Relaxed structures from a DFT study of these cases, among others:
- the reaction HCl(g) → HCl(surface, split or whole) on initially bare 4H-SiC(11-20), after adsorbing 0.9 HCl per nm²
- the removal of one surface atom as SiCl(g) on initially bare 4H-SiC(11-20), after adsorbing 0.9 HCl per nm²
- the removal of one surface atom as Si(g) on bare 4H-SiC(11-20)
- the reaction HCl(g) → HCl(surface, split or whole) on initially bare 4H-SiC(11-20), after adsorbing 3.7 HCl per nm²
- the removal of one surface atom as SiCl(g) on initially bare 4H-SiC(11-20), after adsorbing 3.7 HCl per nm²
- the reaction HCl(g) → HCl(surface, split or whole) on initially bare 4H-SiC(11-20), after adsorbing 7.5 HCl per nm²
- the removal of one surface atom as SiCl(g) on initially bare 4H-SiC(11-20), after adsorbing 7.5 HCl per nm²
- the removal of one surface atom as SiCl4(g) on initially bare 4H-SiC(11-20), after adsorbing 7.5 HCl per nm²

They can include metastable forms and reference structures, such as a clean host or a free molecule. Learned potentials proposed many of the starting structures, and made any amorphous part.

The surface at one coverage (C56ClHSi56), relaxed in r2SCAN+rVV10 with the first 48 atoms held:
114
Lattice="10.6518 0 0 0 10.0683 0 0 0 29" pbc="T T F"
C 5.323 3.176 2
C 10.648 3.176 2
C 0.009 8.21 2
C 5.334 8.21 2
C 3.58 0.685 2.093
C 8.906 0.686 2.093
C 1.751 5.72 2.093
C 7.077 5.72 2.093
Si 0.177 4.915 2.233
Si 5.503 4.915 2.233
Si 5.154 9.95 2.233
Si 10.48 9.95 2.233
Si 3.742 2.418 2.278
Si 9.068 2.418 2.278
Si 1.589 7.452 2.278
Si 6.915 7.453 2.278
Si 2.654 0.008 3.533
Si 7.98 0.009 3.532
C 0.896 0.635 3.545
C 6.222 0.635 3.545
Si 0.884 2.519 3.497
Si 6.21 2.519 3.497
Si 2.677 5.043 3.533
Si 8.003 5.043 3.533
C 4.435 5.669 3.545
C 9.761 5.669 3.545
Si 4.447 7.553 3.497
Si 9.773 7.553 3.497
C 2.646 3.164 3.559
C 7.971 3.164 3.558
C 2.685 8.198 3.559
C 8.011 8.198 3.559
C 3.536 0.614 5.109
C 8.862 0.615 5.109
Si 3.553 2.506 5.117
Si 8.879 2.507 5.117
C 0.009 3.133 5.095
C 5.335 3.133 5.095
Si 0.018 5.021 5.114
Si 5.344 5.021 5.114
C 1.795 5.648 5.109
C 7.121 5.649 5.109
Si 1.778 7.54 5.117
Si 7.104 7.542 5.118
C 5.322 8.167 5.095
C 10.648 8.167 5.095
Si 5.313 10.055 5.114
Si 10.639 10.055 5.114
C 0.887 0.617 6.645
C 6.212 0.618 6.646
Si 0.884 2.512 6.642
Si 6.209 2.514 6.642
C 2.66 3.143 6.644
C 7.986 3.144 6.646
Si 2.671 5.032 6.645
Si 7.99 5.033 6.648
C 9.77 5.651 6.644
Si 4.449 7.541 6.644
Si 9.774 7.546 6.645
C 2.673 8.176 6.644
C 7.998 8.178 6.645
Si 2.663 10.061 6.643
Si 7.99 10.063 6.644
C 4.448 5.648 6.652
C 3.537 0.612 8.181
C 8.867 0.615 8.178
Si 3.55 2.502 8.167
Si 8.887 2.507 8.169
C 0.016 3.135 8.193
C 5.323 3.143 8.192
Si 0.016 5.026 8.176
Si 5.335 5.039 8.21
C 1.796 5.647 8.178
C 7.114 5.649 8.178
Si 1.781 7.538 8.173
Si 7.104 7.539 8.175
C 0.001 8.166 8.193
C 5.321 8.16 8.194
Si 5.311 10.044 8.171
Si 10.642 10.052 8.175
C 0.899 0.635 9.748
C 6.23 0.642 9.736
Si 6.227 2.518 9.719
C 2.657 3.168 9.729
C 7.973 3.168 9.727
C 9.743 5.668 9.736
C 2.689 8.194 9.732
C 8.018 8.199 9.724
Si 7.985 0.004 9.751
Si 0.888 2.519 9.79
Si 2.683 5.055 9.76
Si 7.978 5.056 9.764
C 4.447 5.645 9.778
Si 4.45 7.534 9.799
Si 9.774 7.552 9.79
Si 2.653 10.067 9.754
Si 3.699 2.403 11.018
Si 9.077 2.42 10.999
Si 0.157 4.921 11.043
Si 6.95 7.444 11.031
Si 1.583 7.456 11.011
Si 5.165 9.931 11.034
Si 10.476 9.95 11.058
C 3.595 0.678 11.192
C 8.902 0.691 11.194
C 1.719 5.728 11.168
C 7.071 5.712 11.196
C 0.001 3.178 11.28
C 5.331 3.183 11.264
Si 5.39 5.054 11.328
C 0.004 8.216 11.29
C 5.362 8.213 11.263
H 5.832 2.768 12.149
Cl 4.486 5.482 13.135

The surface at one coverage (C56Cl4H4Si56), relaxed in r2SCAN+rVV10 with the first 48 atoms held:
120
Lattice="10.6518 0 0 0 10.0683 0 0 0 29" pbc="T T F"
C 5.323 3.176 2
C 10.648 3.176 2
C 0.009 8.21 2
C 5.334 8.21 2
C 3.58 0.685 2.093
C 8.906 0.686 2.093
C 1.751 5.72 2.093
C 7.077 5.72 2.093
Si 0.177 4.915 2.233
Si 5.503 4.915 2.233
Si 5.154 9.95 2.233
Si 10.48 9.95 2.233
Si 3.742 2.418 2.278
Si 9.068 2.418 2.278
Si 1.589 7.452 2.278
Si 6.915 7.453 2.278
Si 2.654 0.008 3.533
Si 7.98 0.009 3.532
C 0.896 0.635 3.545
C 6.222 0.635 3.545
Si 0.884 2.519 3.497
Si 6.21 2.519 3.497
Si 2.677 5.043 3.533
Si 8.003 5.043 3.533
C 4.435 5.669 3.545
C 9.761 5.669 3.545
Si 4.447 7.553 3.497
Si 9.773 7.553 3.497
C 2.646 3.164 3.559
C 7.971 3.164 3.558
C 2.685 8.198 3.559
C 8.011 8.198 3.559
C 3.536 0.614 5.109
C 8.862 0.615 5.109
Si 3.553 2.506 5.117
Si 8.879 2.507 5.117
C 0.009 3.133 5.095
C 5.335 3.133 5.095
Si 0.018 5.021 5.114
Si 5.344 5.021 5.114
C 1.795 5.648 5.109
C 7.121 5.649 5.109
Si 1.778 7.54 5.117
Si 7.104 7.542 5.118
C 5.322 8.167 5.095
C 10.648 8.167 5.095
Si 5.313 10.055 5.114
Si 10.639 10.055 5.114
C 6.212 0.614 6.65
Si 0.885 2.509 6.639
Si 6.21 2.509 6.639
C 2.66 3.142 6.644
C 7.986 3.143 6.644
Si 2.667 5.03 6.644
Si 7.992 5.03 6.644
Si 4.447 7.543 6.639
Si 9.773 7.543 6.639
C 2.671 8.177 6.644
C 7.998 8.177 6.644
Si 2.665 10.064 6.644
Si 7.991 10.065 6.643
C 0.886 0.614 6.65
C 4.445 5.648 6.65
C 9.771 5.649 6.65
C 3.547 0.612 8.171
C 8.873 0.612 8.171
Si 3.556 2.498 8.166
Si 8.882 2.499 8.166
C 0.003 3.137 8.19
C 5.329 3.137 8.19
Si 0.006 5.029 8.202
Si 5.332 5.029 8.202
C 1.784 5.646 8.171
C 7.11 5.646 8.171
Si 1.776 7.533 8.166
Si 7.101 7.533 8.166
C 0.003 8.171 8.19
C 5.328 8.171 8.19
Si -0.001 10.063 8.202
Si 5.325 10.063 8.202
Si 0.901 2.5 9.722
Si 6.227 2.5 9.722
C 2.651 3.167 9.717
C 7.977 3.168 9.717
Si 4.43 7.534 9.722
Si 9.756 7.534 9.722
C 2.68 8.202 9.717
C 8.006 8.202 9.717
Si 2.675 0.018 9.751
Si 8.001 0.018 9.751
C 0.908 0.619 9.756
C 6.234 0.619 9.755
Si 2.656 5.052 9.751
Si 7.982 5.052 9.751
C 4.423 5.653 9.756
C 9.749 5.653 9.756
Si 3.687 2.401 11.026
Si 9.013 2.401 11.026
Si 1.644 7.435 11.027
Si 6.97 7.435 11.027
C 3.626 0.682 11.153
C 8.952 0.682 11.153
C 5.322 3.195 11.243
C 10.648 3.195 11.243
C 1.705 5.716 11.153
C 7.031 5.716 11.153
C 0.009 8.229 11.243
C 5.335 8.229 11.243
Si 5.292 0.006 11.285
Si 10.618 0.006 11.285
Si 0.039 5.04 11.285
Si 5.365 5.04 11.285
H 0.491 2.81 12.14
H 5.817 2.81 12.14
H 4.84 7.844 12.141
H 10.166 7.844 12.141
Cl 0.848 0.48 13.106
Cl 6.174 0.48 13.106
Cl 4.483 5.514 13.106
Cl 9.809 5.514 13.106

The surface at one coverage (C56Cl8H8Si56), relaxed in r2SCAN+rVV10 with the first 48 atoms held:
128
Lattice="10.6518 0 0 0 10.0683 0 0 0 29" pbc="T T F"
C 5.323 3.176 2
C 10.648 3.176 2
C 0.009 8.21 2
C 5.334 8.21 2
C 3.58 0.685 2.093
C 8.906 0.686 2.093
C 1.751 5.72 2.093
C 7.077 5.72 2.093
Si 0.177 4.915 2.233
Si 5.503 4.915 2.233
Si 5.154 9.95 2.233
Si 10.48 9.95 2.233
Si 3.742 2.418 2.278
Si 9.068 2.418 2.278
Si 1.589 7.452 2.278
Si 6.915 7.453 2.278
Si 2.654 0.008 3.533
Si 7.98 0.009 3.532
C 0.896 0.635 3.545
C 6.222 0.635 3.545
Si 0.884 2.519 3.497
Si 6.21 2.519 3.497
Si 2.677 5.043 3.533
Si 8.003 5.043 3.533
C 4.435 5.669 3.545
C 9.761 5.669 3.545
Si 4.447 7.553 3.497
Si 9.773 7.553 3.497
C 2.646 3.164 3.559
C 7.971 3.164 3.558
C 2.685 8.198 3.559
C 8.011 8.198 3.559
C 3.536 0.614 5.109
C 8.862 0.615 5.109
Si 3.553 2.506 5.117
Si 8.879 2.507 5.117
C 0.009 3.133 5.095
C 5.335 3.133 5.095
Si 0.018 5.021 5.114
Si 5.344 5.021 5.114
C 1.795 5.648 5.109
C 7.121 5.649 5.109
Si 1.778 7.54 5.117
Si 7.104 7.542 5.118
C 5.322 8.167 5.095
C 10.648 8.167 5.095
Si 5.313 10.055 5.114
Si 10.639 10.055 5.114
C 0.885 0.615 6.647
C 6.211 0.615 6.647
Si 0.886 2.509 6.635
Si 6.212 2.51 6.635
C 2.663 3.14 6.65
C 7.989 3.141 6.649
Si 2.669 5.027 6.643
Si 7.995 5.027 6.643
C 4.446 5.649 6.647
C 9.772 5.649 6.647
Si 4.445 7.543 6.635
Si 9.771 7.544 6.635
C 2.668 8.174 6.649
C 7.995 8.175 6.65
Si 2.662 10.061 6.643
Si 7.988 10.062 6.643
C 3.545 0.612 8.177
C 8.87 0.612 8.177
Si 3.555 2.503 8.187
Si 8.881 2.503 8.187
C 0.004 3.136 8.174
C 5.33 3.136 8.174
Si 0.013 5.022 8.189
Si 5.339 5.022 8.189
C 1.787 5.646 8.177
C 7.113 5.647 8.177
Si 1.776 7.537 8.187
Si 7.102 7.537 8.187
C 0.001 8.17 8.174
C 5.327 8.17 8.174
Si 5.318 10.057 8.189
Si 10.644 10.057 8.189
C 0.885 0.621 9.742
C 6.211 0.621 9.742
Si 0.895 2.507 9.709
Si 6.221 2.507 9.709
C 2.664 3.14 9.735
C 7.99 3.14 9.735
Si 2.683 5.019 9.706
Si 8.009 5.019 9.706
C 4.447 5.655 9.742
C 9.773 5.655 9.742
Si 4.437 7.541 9.709
Si 9.763 7.541 9.709
C 2.668 8.174 9.735
C 7.993 8.174 9.735
Si 2.648 10.053 9.706
Si 7.974 10.054 9.706
C 3.562 0.627 11.179
C 8.887 0.628 11.179
Si 3.581 2.479 11.233
Si 8.907 2.479 11.233
C 5.293 3.166 11.187
C 10.619 3.166 11.187
Si 0.053 5.003 11.239
Si 5.379 5.003 11.239
C 1.77 5.662 11.179
C 7.096 5.662 11.179
Si 1.751 7.513 11.233
Si 7.077 7.513 11.233
C 0.038 8.2 11.187
C 5.364 8.2 11.187
Si 5.278 10.037 11.239
Si 10.604 10.037 11.239
H 3.067 0.278 12.09
H 8.393 0.279 12.09
H 0.473 2.818 12.093
H 5.799 2.818 12.093
H 2.265 5.313 12.09
H 7.591 5.313 12.09
H 4.859 7.852 12.093
H 10.185 7.852 12.093
Cl 0.579 0.522 13.135
Cl 5.905 0.522 13.134
Cl 2.78 2.972 13.076
Cl 8.106 2.972 13.076
Cl 4.753 5.556 13.134
Cl 10.079 5.556 13.135
Cl 2.552 8.006 13.075
Cl 7.878 8.006 13.075

The surface at one coverage (C56Cl12H12Si56), relaxed in r2SCAN+rVV10 with the first 48 atoms held:
136
Lattice="10.6518 0 0 0 10.0683 0 0 0 29" pbc="T T F"
C 5.323 3.176 2
C 10.648 3.176 2
C 0.009 8.21 2
C 5.334 8.21 2
C 3.58 0.685 2.093
C 8.906 0.686 2.093
C 1.751 5.72 2.093
C 7.077 5.72 2.093
Si 0.177 4.915 2.233
Si 5.503 4.915 2.233
Si 5.154 9.95 2.233
Si 10.48 9.95 2.233
Si 3.742 2.418 2.278
Si 9.068 2.418 2.278
Si 1.589 7.452 2.278
Si 6.915 7.453 2.278
Si 2.654 0.008 3.533
Si 7.98 0.009 3.532
C 0.896 0.635 3.545
C 6.222 0.635 3.545
Si 0.884 2.519 3.497
Si 6.21 2.519 3.497
Si 2.677 5.043 3.533
Si 8.003 5.043 3.533
C 4.435 5.669 3.545
C 9.761 5.669 3.545
Si 4.447 7.553 3.497
Si 9.773 7.553 3.497
C 2.646 3.164 3.559
C 7.971 3.164 3.558
C 2.685 8.198 3.559
C 8.011 8.198 3.559
C 3.536 0.614 5.109
C 8.862 0.615 5.109
Si 3.553 2.506 5.117
Si 8.879 2.507 5.117
C 0.009 3.133 5.095
C 5.335 3.133 5.095
Si 0.018 5.021 5.114
Si 5.344 5.021 5.114
C 1.795 5.648 5.109
C 7.121 5.649 5.109
Si 1.778 7.54 5.117
Si 7.104 7.542 5.118
C 5.322 8.167 5.095
C 10.648 8.167 5.095
Si 5.313 10.055 5.114
Si 10.639 10.055 5.114
C 0.888 0.617 6.643
Si 0.89 2.508 6.631
Si 6.207 2.507 6.641
C 7.985 3.141 6.649
Si 2.675 5.027 6.635
Si 7.994 5.025 6.637
C 4.451 5.649 6.639
C 9.766 5.65 6.639
Si 9.768 7.545 6.627
C 2.677 8.176 6.648
C 7.986 8.172 6.644
Si 2.665 10.062 6.647
Si 7.984 10.06 6.64
C 6.206 0.612 6.653
C 2.666 3.139 6.651
Si 4.449 7.545 6.66
C 0.022 8.172 8.148
C 3.54 0.609 8.191
C 8.872 0.62 8.168
Si 3.554 2.499 8.193
Si 8.885 2.498 8.178
C 0.006 3.135 8.168
C 5.329 3.132 8.188
Si 0.021 5.02 8.166
Si 5.332 5.021 8.182
C 1.781 5.648 8.156
C 7.107 5.642 8.189
Si 1.788 7.541 8.179
Si 7.089 7.538 8.186
C 5.314 8.172 8.241
Si 5.314 10.052 8.204
Si 10.647 10.058 8.181
Si 8.056 4.977 9.641
C 4.389 5.692 9.647
C 8.055 8.21 9.617
C 0.878 0.622 9.739
Si 0.888 2.508 9.709
Si 6.211 2.496 9.733
C 2.66 3.134 9.737
C 7.991 3.122 9.738
Si 2.662 5.011 9.68
C 9.78 5.65 9.712
Si 9.774 7.544 9.658
Si 2.64 10.058 9.726
Si 7.976 10.064 9.695
C 6.196 0.592 9.759
Si 4.407 7.546 9.818
C 2.641 8.184 9.753
H 4.879 5.363 10.555
H 7.674 7.837 10.566
C 1.748 5.648 11.141
C 3.542 0.625 11.224
C 8.879 0.615 11.184
C 5.295 3.069 11.24
C 10.612 3.162 11.186
Si 0.034 4.998 11.235
Si 1.682 7.491 11.204
H 6.287 7.932 11.223
C 10.632 8.195 11.167
Si 10.593 10.033 11.227
Si 3.56 2.478 11.254
Si 8.903 2.471 11.262
Si 5.265 10.036 11.29
H 5.335 4.139 11.355
Cl 7.255 5.629 11.418
C 5.248 8.173 11.446
H 8.389 0.233 12.086
H 3.035 0.258 12.124
H 5.787 2.689 12.132
H 0.471 2.826 12.093
H 2.239 5.309 12.057
H 10.09 7.843 12.052
Cl 6.117 0.64 13.042
Cl 0.608 0.521 13.11
Cl 8.184 2.986 13.122
Cl 2.775 3.08 13.077
Cl 10.093 5.602 13.124
Cl 2.384 7.887 13.087
H 4.077 5.5 13.215
H 5.805 5.189 13.293
Si 5.391 7.599 13.3
C 5.007 5.816 13.695
Cl 7.436 7.79 13.684
Cl 4.616 8.704 14.869
Cl 5.25 3.268 15.548
Si 4.855 5.273 15.467
Cl 2.956 5.582 16.127
Cl 6.183 6.161 16.718

The surface at one coverage (C56Cl16H16Si56), relaxed in r2SCAN+rVV10 with the first 48 atoms held:
144
Lattice="10.6518 0 0 0 10.0683 0 0 0 29" pbc="T T F"
C 5.323 3.176 2
C 10.648 3.176 2
C 0.009 8.21 2
C 5.334 8.21 2
C 3.58 0.685 2.093
C 8.906 0.686 2.093
C 1.751 5.72 2.093
C 7.077 5.72 2.093
Si 0.177 4.915 2.233
Si 5.503 4.915 2.233
Si 5.154 9.95 2.233
Si 10.48 9.95 2.233
Si 3.742 2.418 2.278
Si 9.068 2.418 2.278
Si 1.589 7.452 2.278
Si 6.915 7.453 2.278
Si 2.654 0.008 3.533
Si 7.98 0.009 3.532
C 0.896 0.635 3.545
C 6.222 0.635 3.545
Si 0.884 2.519 3.497
Si 6.21 2.519 3.497
Si 2.677 5.043 3.533
Si 8.003 5.043 3.533
C 4.435 5.669 3.545
C 9.761 5.669 3.545
Si 4.447 7.553 3.497
Si 9.773 7.553 3.497
C 2.646 3.164 3.559
C 7.971 3.164 3.558
C 2.685 8.198 3.559
C 8.011 8.198 3.559
C 3.536 0.614 5.109
C 8.862 0.615 5.109
Si 3.553 2.506 5.117
Si 8.879 2.507 5.117
C 0.009 3.133 5.095
C 5.335 3.133 5.095
Si 0.018 5.021 5.114
Si 5.344 5.021 5.114
C 1.795 5.648 5.109
C 7.121 5.649 5.109
Si 1.778 7.54 5.117
Si 7.104 7.542 5.118
C 5.322 8.167 5.095
C 10.648 8.167 5.095
Si 5.313 10.055 5.114
Si 10.639 10.055 5.114
C 0.888 0.615 6.643
C 6.214 0.615 6.643
Si 0.889 2.504 6.629
Si 6.215 2.505 6.629
C 2.66 3.143 6.64
C 7.986 3.143 6.64
C 4.446 5.646 6.635
C 9.772 5.646 6.635
Si 4.451 7.542 6.633
Si 9.777 7.542 6.633
C 2.673 8.17 6.649
C 8 8.171 6.65
Si 2.664 10.056 6.642
Si 7.99 10.057 6.642
Si 2.666 5.032 6.663
Si 7.992 5.032 6.663
C 3.544 0.61 8.177
C 8.869 0.61 8.177
Si 3.55 2.502 8.168
Si 8.876 2.502 8.168
C 5.32 3.127 8.181
C 10.646 3.127 8.181
Si 0.01 5.02 8.173
Si 5.336 5.02 8.173
C 1.772 5.655 8.219
C 7.098 5.655 8.219
Si 1.784 7.538 8.194
Si 7.11 7.538 8.194
C 0.015 8.179 8.162
C 5.341 8.179 8.162
Si 5.316 10.052 8.181
Si 10.642 10.052 8.181
C 2.61 3.184 9.637
C 7.935 3.184 9.637
C 4.408 5.673 9.633
C 9.734 5.673 9.633
C 0.883 0.599 9.742
C 6.209 0.599 9.742
Si 0.919 2.462 9.651
Si 6.245 2.462 9.652
Si 4.468 7.534 9.691
Si 9.794 7.534 9.691
C 2.694 8.156 9.732
C 8.02 8.156 9.732
Si 2.654 10.034 9.708
Si 7.98 10.034 9.708
Si 2.676 5.037 9.771
Si 8.001 5.037 9.772
H 4.89 5.323 10.543
H 10.216 5.324 10.543
H 3.084 2.864 10.559
H 8.409 2.864 10.56
C 3.578 0.52 11.19
C 8.904 0.52 11.19
H 3.706 1.589 11.197
H 9.033 1.59 11.195
C 0.108 8.117 11.185
C 5.434 8.116 11.185
Si 1.853 7.513 11.286
Si 7.179 7.513 11.286
Si 5.302 9.967 11.254
Si 10.628 9.967 11.255
Cl 0.098 3.149 11.435
Cl 5.424 3.149 11.436
H 1.001 5.31 11.533
H 6.328 5.31 11.534
C 2.035 5.646 11.47
C 7.361 5.646 11.47
H 3.067 0.271 12.113
H 8.393 0.273 12.113
H 4.918 7.76 12.08
H 10.244 7.76 12.08
H 3.277 2.656 12.942
H 8.616 2.66 12.946
Cl 2.697 8.272 13.011
Cl 8.024 8.273 13.01
Cl 0.576 0.491 13.132
Cl 5.902 0.49 13.131
Si 2.7 5.056 13.17
Si 8.027 5.056 13.17
Cl 4.649 5.635 13.312
Cl 9.975 5.635 13.313
H 1.645 2.878 13.529
H 6.979 2.871 13.522
C 2.665 3.25 13.631
C 7.995 3.249 13.631
Cl 1.875 5.936 14.834
Cl 7.2 5.935 14.834
Si 3.28 2.683 15.31
Si 8.605 2.683 15.313
Cl 5.282 2.959 15.404
Cl 10.607 2.96 15.414
Cl 2.929 0.682 15.477
Cl 8.255 0.682 15.479
Cl 7.934 3.55 17.022
Cl 2.615 3.55 17.022
